Simulation summary

V3MnFe2C [No. 227] was studied in PBEsol, where its phonon-limited resistivity at 300 K along the best direction equals 163.48 μΩ cm, its ratio of the highest to the lowest resistivity by direction equals 1.00, its phonon-limited resistivity at 77 K by Ziman's formula equals 19.30 μΩ cm, its rise of the phonon-limited resistivity with temperature at 300 K equals 0.387 % per K, its Drude lifetime of the electrons at 300 K equals 7.1 fs and its plasma energy in PBEsol equals 2.05 eV.